Computed values

1. Sn-segregated Mo(110)/Ti(0001) coincidence interface, A = 1.05 nm² per solute, coincidence lattice of 15:14 surface meshes, azimuthal rotation 0.4°, Ti strained by 1.4% and -0.6%: r²SCAN (remark: not checked against measurements; an idealized interface, with no sites tried inside the Ti; the partner has distorted; a lower, rearranged form isn't counted; the host has moments that may be an artifact) fracture-surface segregation energy of a solute in Mo, from a bulk substitutional site to the Mo fracture surface, negative if bound -2.40 eV
2. Ge at the Σ19 (116)[1-10] STGB in bcc Mo, 1 solute atom per 0.61 nm²: r²SCAN (remark: not checked against measurements) E_seg^FS (substitutional site in bulk Mo → most stable site on either fracture surface, negative = bound) -2.32 eV